Calculated properties

Compound & Space group & System & expt. & Theory & Remark & Result \\
\hline
Zr3S4Se2 & - & neutral Zr monovacancy (site 2 of 2) in a sheet, 27-atom supercell & - & MS2 & doubtful: the moment doesn't fit the electron count, so bands are partly filled on this k-mesh & cell spin magnetic moment 1.538 μ_B; largest local spin magnetic moment μ_spin 0.311 μ_B \\
trigonal WMoAl10 & P312, No. 149 & neutral W antisite on the Al site (site 5 of 5), 36-atom cell, chemical potentials of the pure elements & - & DFT-LDA & doubtful: it includes the strain energy of another functional's geometry & energy of formation 1.12 eV \\
chalcopyrite AgGaS2 & I-42d & (110) surface, 4.1 Å film & - & PBE0@PBE & - & electron affinity 3.12 eV \\
hexagonal ZrTiN2(11-20) surface & P-6m2, No. 187 & 6.1 Å slab & - & DFT-LDA & doubtful: it includes the strain energy of another functional's geometry & γ_surf 2.83 J/m2 \\
orthorhombic CoPd2Ni & Pmm2, No. 25 & - & - & EAM (force field) & - & lowest Γ-point phonon frequency excluding acoustic modes (imaginary reported as negative) 107.0 cm^-1 \\
rhombohedral SiGe & R3m, No. 160 & As atom occupying a Ge lattice site (site 3 of 5), substituted fraction x = 1/20 & - & r2SCAN meta-GGA & doubtful: it includes the strain energy of another functional's geometry & substitutional energy 0.53 eV \\
rhombohedral CdHgSSe & R3m, No. 160 & - & - & HSEsol & - & calculated widest DOS gap near the Fermi level E_F 0.664 eV; calculated energy of the lowest unoccupied state relative to the highest occupied state 0.664 eV \\
KIn2Ga2 & I4/mmm & Al substituting for Ga, 25% Al & - & DFT-LDA & - & D(E) averaged from about 0.4 eV below to about 0.4 eV above E_F 0.317 states/eV per atom \\
Ba2BiTaO6 & C2/m & - & - & DFT (PBE) & - & E_f -2.57 eV per atom \\
monoclinic Sn2ZnO3(1 0 0) surface & C2/m, No. 12 & 13.3 Å slab & - & r2SCAN meta-GGA & - & mean nearest-neighbor separation 2.066 Å; slab thickness between the outermost nuclei 11.88 Å; smallest interatomic separation 1.968 Å \\
hexagonal TaNbN2(11-20) surface & P-6m2, No. 187 & 4.4 Å slab & - & vdW-DF-cx & - & vacuum work function 3.67 eV \\
cubic Ca4Te3Se & Pm-3m, No. 221 & - & - & PET-MAD-S 1.6 (machine-learned potential) & - & average volume per atom 31.0 Å³/atom \\
Zr2CSn MAX phase & - & neutral C monovacancy, 32-atom cell, chemical potentials of the pure elements & - & DFT (PBEsol) & - & energy of formation 3.09 eV \\
ThCr2Si2-type LaCo2P2(1 0 1) surface & - & 10.6 Å slab & - & DFT (PBEsol) & - & mean nearest-neighbor separation 2.321 Å; slab thickness between the outermost nuclei 9.491 Å; smallest interatomic separation 2.114 Å \\
WMo2S4Se2 & - & sheet & - & rSCAN & - & ionisation energy 5.85 eV \\
BN & Fmm2 & sheet, 1 layer & BN (cubic, F-43m): electron affinity -0.3 eV & DFT (PBE) & - & electron affinity 1.21 eV \\